Crystal; System; Functional; Remark; Result
wurtzite GaN containing 16.7 at.% boron relative to total cations; (0001)-oriented film at 0% biaxial strain, single Ga40B8N48 special quasirandom structure; r2SCAN+rVV10; -; "mean Born effective charge of Ga (perpendicular to c) 2.61 e; mean Born effective charge of Ga (along c) 2.77 e; mean Born effective charge of B (perpendicular to c) 2.40 e; mean Born effective charge of B (along c) 2.42 e; mean Born effective charge of N (perpendicular to c) -2.58 e; mean Born effective charge of N (along c) -2.71 e"
wurtzite GaN containing 20.8 at.% boron relative to total cations; fully relaxed, single Ga38B10N48 SQS; r2SCAN+rVV10; -; "mean Born effective charge of Ga (perpendicular to c) 2.61 e; mean Born effective charge of Ga (along c) 2.78 e; mean Born effective charge of B (perpendicular to c) 2.42 e; mean Born effective charge of B (along c) 2.28 e; mean Born effective charge of N (perpendicular to c) -2.57 e; mean Born effective charge of N (along c) -2.68 e"
wurtzite GaN containing 16.7 at.% yttrium relative to total cations; (0001)-oriented film at -3% biaxial strain, single Ga40Y8N48 special quasirandom structure; r2SCAN+rVV10; -; "mean Born effective charge of Ga (perpendicular to c) 2.62 e; mean Born effective charge of Ga (along c) 2.78 e; mean Born effective charge of Y (perpendicular to c) 3.31 e; mean Born effective charge of Y (along c) 3.44 e; mean Born effective charge of N (perpendicular to c) -2.74 e; mean Born effective charge of N (along c) -2.89 e"
wurtzite GaN alloyed with Mg and Ta at 33.3% and 16.7% of the cation sites, respectively; fully relaxed, single Ga24Mg16Ta8N48 SQS; r2SCAN+rVV10; -; "mean Born effective charge of Ga (perpendicular to c) 2.75 e; mean Born effective charge of Ga (along c) 2.82 e; mean Born effective charge of Ta (perpendicular to c) 3.81 e; mean Born effective charge of Ta (along c) 4.21 e; mean Born effective charge of Mg (perpendicular to c) 1.85 e; mean Born effective charge of Mg (along c) 2.09 e"
wurtzite GaN with Sr on 8.33% of the cation sites and Ti on 8.33% of the cation sites; stress-free, one quasi-random Ga40Sr4Ti4N48 cell; r2SCAN+rVV10; -; "mean Born effective charge of Ga (perpendicular to c) 2.69 e; mean Born effective charge of Ga (along c) 2.82 e; mean Born effective charge of Sr (perpendicular to c) 2.32 e; mean Born effective charge of Sr (along c) 2.56 e; mean Born effective charge of Ti (perpendicular to c) 3.60 e; mean Born effective charge of Ti (along c) 4.12 e"
wurtzite GaN with Zn on 8.33% of the cation sites and Hf on 8.33% of the cation sites; (0001) film at 0% biaxial strain, one quasi-random Ga40Zn4Hf4N48 cell; r2SCAN+rVV10; -; "mean Born effective charge of Ga (perpendicular to c) 2.67 e; mean Born effective charge of Ga (along c) 2.80 e; mean Born effective charge of Zn (perpendicular to c) 1.92 e; mean Born effective charge of Zn (along c) 2.09 e; mean Born effective charge of Hf (perpendicular to c) 3.49 e; mean Born effective charge of Hf (along c) 4.16 e"
wurtzite GaN with Mg on 12.5% of the cation sites and Ge on 12.5% of the cation sites; stress-free, one quasi-random Ga36Mg6Ge6N48 cell; r2SCAN+rVV10; -; "mean Born effective charge of Ga (perpendicular to c) 2.64 e; mean Born effective charge of Ga (along c) 2.77 e; mean Born effective charge of Ge (perpendicular to c) 3.10 e; mean Born effective charge of Ge (along c) 3.19 e; mean Born effective charge of Mg (perpendicular to c) 1.85 e; mean Born effective charge of Mg (along c) 2.00 e"
polar orthorhombic ZrO2 (space group Pca2_1) with 12.5% of the cations replaced by Ga and 6.25% of the anions replaced by F; fully relaxed, single Zr28Ga4O60F4 SQS; r2SCAN+rVV10; -; "mean Born effective charge of Ga 3.51 e; mean Born effective charge of Zr 5.30 e; mean Born effective charge of O -2.60 e; mean Born effective charge of F -1.56 e"
wurtzite GaN with Fe on 8.33% of the cation sites; stress-free, one quasi-random Ga44Fe4N48 cell; r2SCAN+rVV10; -; "mean Born effective charge of Ga (perpendicular to c) 2.67 e; mean Born effective charge of Ga (along c) 2.80 e; mean Born effective charge of Fe (perpendicular to c) 2.26 e; mean Born effective charge of Fe (along c) 2.53 e; mean Born effective charge of N (perpendicular to c) -2.63 e; mean Born effective charge of N (along c) -2.77 e"
Ga,Ta-codoped polar orthorhombic HfO2 (Pca2₁) with 12.5% Ga and 12.5% Ta on the cation sites; fully relaxed, single Hf24Ga4Ta4O64 SQS; r2SCAN+rVV10; -; "mean Born effective charge of Ga 3.59 e; mean Born effective charge of Hf 5.22 e; mean Born effective charge of Ta 6.15 e; mean Born effective charge of O -2.57 e"
wurtzite GaN alloyed with Ca and Si at 8.33% and 8.33% of the cation sites, respectively; fully relaxed, single Ga40Ca4Si4N48 SQS; r2SCAN+rVV10; -; "mean Born effective charge of Ga (perpendicular to c) 2.65 e; mean Born effective charge of Ga (along c) 2.78 e; mean Born effective charge of Ca (perpendicular to c) 2.16 e; mean Born effective charge of Ca (along c) 2.27 e; mean Born effective charge of Si (perpendicular to c) 3.19 e; mean Born effective charge of Si (along c) 3.26 e"
wurtzite GaN alloyed with Ca and Si at 25% and 25% of the cation sites, respectively; fully relaxed, single Ga24Ca12Si12N48 SQS; r2SCAN+rVV10; -; "mean Born effective charge of Ga (perpendicular to c) 2.69 e; mean Born effective charge of Ga (along c) 2.78 e; mean Born effective charge of Ca (perpendicular to c) 2.21 e; mean Born effective charge of Ca (along c) 2.28 e; mean Born effective charge of Si (perpendicular to c) 3.18 e; mean Born effective charge of Si (along c) 3.17 e"
wurtzite GaN with Be on 16.7% of the cation sites and Si on 16.7% of the cation sites; stress-free, one quasi-random Ga32Be8Si8N48 cell; r2SCAN+rVV10; -; "mean Born effective charge of Ga (perpendicular to c) 2.62 e; mean Born effective charge of Ga (along c) 2.76 e; mean Born effective charge of Be (perpendicular to c) 1.84 e; mean Born effective charge of Be (along c) 1.91 e; mean Born effective charge of Si (perpendicular to c) 3.15 e; mean Born effective charge of Si (along c) 3.29 e"
wurtzite GaN alloyed with Li and Nb at 16.7% and 16.7% of the cation sites, respectively; fully relaxed, single Ga32Li8Nb8N48 SQS; r2SCAN+rVV10; the gap is narrow, which makes responses unsure; "mean Born effective charge of Ga (perpendicular to c) 2.77 e; mean Born effective charge of Ga (along c) 2.93 e; mean Born effective charge of Li (perpendicular to c) 0.98 e; mean Born effective charge of Li (along c) 1.01 e; mean Born effective charge of Nb (perpendicular to c) 4.23 e; mean Born effective charge of Nb (along c) 4.93 e"
wurtzite GaN alloyed with Li and Hf at 8.33% and 16.7% of the cation sites, respectively; fully relaxed, single Ga36Hf8Li4N48 SQS; r2SCAN+rVV10; -; "mean Born effective charge of Ga (perpendicular to c) 2.70 e; mean Born effective charge of Ga (along c) 2.82 e; mean Born effective charge of Hf (perpendicular to c) 3.56 e; mean Born effective charge of Hf (along c) 4.03 e; mean Born effective charge of Li (perpendicular to c) 0.95 e; mean Born effective charge of Li (along c) 1.05 e"
wurtzite GaN with B on 4.17% of the cation sites; (0001) film at 0% biaxial strain, one quasi-random Ga46B2N48 cell; r2SCAN+rVV10; -; "mean Born effective charge of Ga (perpendicular to c) 2.63 e; mean Born effective charge of Ga (along c) 2.76 e; mean Born effective charge of B (perpendicular to c) 2.40 e; mean Born effective charge of B (along c) 2.41 e; mean Born effective charge of N (perpendicular to c) -2.62 e; mean Born effective charge of N (along c) -2.75 e"
wurtzite GaN containing 33.3 at.% erbium relative to total cations; fully relaxed, single Ga32Er16N48 SQS; r2SCAN+rVV10; -; "mean Born effective charge of Ga (perpendicular to c) 2.72 e; mean Born effective charge of Ga (along c) 2.79 e; mean Born effective charge of Er (perpendicular to c) 3.00 e; mean Born effective charge of Er (along c) 3.32 e; mean Born effective charge of N (perpendicular to c) -2.81 e; mean Born effective charge of N (along c) -2.97 e"
wurtzite GaN with La on 33.3% of the cation sites; (0001) film at -1% biaxial strain, one quasi-random Ga32La16N48 cell; r2SCAN+rVV10; -; "mean Born effective charge of Ga (perpendicular to c) 2.71 e; mean Born effective charge of Ga (along c) 2.83 e; mean Born effective charge of La (perpendicular to c) 3.92 e; mean Born effective charge of La (along c) 4.03 e; mean Born effective charge of N (perpendicular to c) -3.11 e; mean Born effective charge of N (along c) -3.23 e"
Hf0.75Zr0.25O2 (polar orthorhombic Pca2₁) doped with Ga on 6.25% of the cation sublattice and charge-balanced by vacancies on 1.56% of O sites; fully relaxed, single Hf23Zr7Ga2O63 SQS; r2SCAN+rVV10; -; "mean Born effective charge of Ga 3.49 e; mean Born effective charge of Hf 5.19 e; mean Born effective charge of Zr 5.27 e; mean Born effective charge of O -2.59 e"
monoclinic (P21/c) Hf0.5Zr0.5O2 with Ga on 6.25% of the cation sites and compensating vacancies on 1.56% of the O sites; clamped to the polar phase's (111) plane at +3% biaxial strain, in its own lowest orientation, one quasi-random Hf15Zr15Ga2O63 cell; r2SCAN+rVV10; -; "mean Born effective charge of Ga 3.50 e; mean Born effective charge of Hf 5.16 e; mean Born effective charge of Zr 5.25 e; mean Born effective charge of O -2.59 e"
wurtzite GaN containing 8.33 at.% boron relative to total cations; (0001)-oriented film at -3% biaxial strain, single Ga44B4N48 special quasirandom structure; r2SCAN+rVV10; -; "mean Born effective charge of Ga (perpendicular to c) 2.58 e; mean Born effective charge of Ga (along c) 2.75 e; mean Born effective charge of B (perpendicular to c) 2.32 e; mean Born effective charge of B (along c) 2.53 e; mean Born effective charge of N (perpendicular to c) -2.56 e; mean Born effective charge of N (along c) -2.73 e"
wurtzite GaN alloyed with Zn and Zr at 8.33% and 8.33% of the cation sites, respectively; (0001)-oriented film at -2% biaxial strain, single Ga40Zn4Zr4N48 special quasirandom structure; r2SCAN+rVV10; -; "mean Born effective charge of Ga (perpendicular to c) 2.65 e; mean Born effective charge of Ga (along c) 2.80 e; mean Born effective charge of Zn (perpendicular to c) 1.86 e; mean Born effective charge of Zn (along c) 2.09 e; mean Born effective charge of Zr (perpendicular to c) 3.88 e; mean Born effective charge of Zr (along c) 4.33 e"
wurtzite GaN containing 16.7 at.% scandium relative to total cations; (0001)-oriented film at -2% biaxial strain, single Ga40Sc8N48 special quasirandom structure; r2SCAN+rVV10; -; "mean Born effective charge of Ga (perpendicular to c) 2.64 e; mean Born effective charge of Ga (along c) 2.78 e; mean Born effective charge of Sc (perpendicular to c) 3.05 e; mean Born effective charge of Sc (along c) 3.20 e; mean Born effective charge of N (perpendicular to c) -2.71 e; mean Born effective charge of N (along c) -2.85 e"
wurtzite GaN containing 16.7 at.% gadolinium relative to total cations; (0001)-oriented film at +2% biaxial strain, single Ga40Gd8N48 special quasirandom structure; r2SCAN+rVV10; -; "mean Born effective charge of Ga (perpendicular to c) 2.72 e; mean Born effective charge of Ga (along c) 2.79 e; mean Born effective charge of Gd (perpendicular to c) 3.16 e; mean Born effective charge of Gd (along c) 3.60 e; mean Born effective charge of N (perpendicular to c) -2.79 e; mean Born effective charge of N (along c) -2.92 e"